Simulation summary

an O vacancy with added H and OH near the interface of HfO2/SiO2 on Si0.75Ge0.25(001) strained to Si (at a depth of 0.1 Å in a-SiO₂ from interface 1, its boundary with the upper Si₀.₇₅Ge₀.₂₅(001) surface) was studied in DFT-r2SCAN (remark: one site in one model; a lower structure may be missing; not checked against measurements), where its passivation reaction energy (negative if exothermic) exchanging atoms with H2 molecules and O2 molecules (Fermi level at mid-gap of Si0.75Ge0.25) equals -3.42 eV and its passivation reaction energy (negative if exothermic) from H2O (Fermi level at mid-gap of Si0.75Ge0.25) equals -0.94 eV.